Calculated properties

β-PbF2 (111) facet, top Pb atom (originally bonded to 7 F) carrying 2 C2H5 (the surface has 2 F fewer), 1.35 nm² supercell
functional: r2SCAN+rVV10
remark: a state may be metastable; includes a rearrangement of the surface
Bader charge of the Pb atom: 0.91 e
total Bader charge of the ligands: -0.77 e
Pb atom outward displacement: 0.10 Å
shortest bond length between the Pb atom and the surface: 2.46 Å
number of bonds still linking the Pb atom to the surface: 2